DFT results

## gaseous triethylantimony (SbEt3), Sb atom (bonded to 3 C), in the isolated-molecule limit
r2SCAN ΔSCF on r2SCAN+rVV10 geometries results
remark: its lab check passed, but lacked some of these elements
Sb 3d5/2 core-level shift with respect to Sb bound to 3 H atoms in gaseous SbH3: -1.61 eV
Sb 3d5/2 initial-state shift vs. Sb bound to 3 H in SbH3(g): -0.84 eV
screening contribution to the Sb 3d5/2 binding energy shift with respect to Sb bound to 3 H atoms in gaseous SbH3: -0.77 eV

## gaseous trimethylantimony (SbMe3), Sb atom (bonded to 3 C), in the isolated-molecule limit
HSE06 ΔSCF on r2SCAN+rVV10 geometries results
remark: its lab check passed, but lacked some of these elements
Sb 3d5/2 core-level shift with respect to Sb bound to 3 H atoms in gaseous SbH3: -1.15 eV